Crystal; Space group; Theory; Remark; Result
cesium lanthanum arsenide CsLaAs; Imm2, No. 44; PBEsol; -; volume 34.1 Å³/atom
cubic PbHfO₃; Pm3̄m, No. 221; r²SCAN; -; "photon energy at which the absorption coefficient reaches 10 μm⁻¹ 3.666 eV; optical reflectivity at a wavelength of 589 nm 19.21 %; refractive index at 589 nm 2.561; extinction coefficient k at 589 nm 0.000; refractive index at 193 nm 2.582; extinction coefficient k at 193 nm 1.651"
La4AgO7; C2/m; SevenNet-0 (machine-learned potential); -; lowest optical phonon frequency at Γ (imaginary shown as negative) 51.75 cm-1
Fe2Ir4Ni3; C2/m; PET-OMat-S (machine-learned potential); not the ground state; lowest optical phonon frequency at Γ (imaginary shown as negative) 89.91 cm-1